Computed values

Compound & Symmetry & Theory & Result \\
\hline
MgSi2Sr & Pnma & r²SCAN & rms displacement at 298 K (Si, a) 0.087 Å; rms displacement at 298 K (Si, b) 0.093 Å; rms displacement at 298 K (Si, c) 0.085 Å \\
CuInHfS4 & Imma & r²SCAN & rms displacement at 298 K (Cu, a) 0.112 Å; rms displacement at 298 K (Cu, b) 0.118 Å; rms displacement at 298 K (Cu, c) 0.113 Å; rms displacement at 298 K (In, a) 0.102 Å; rms displacement at 298 K (In, b) 0.090 Å; rms displacement at 298 K (In, c) 0.120 Å \\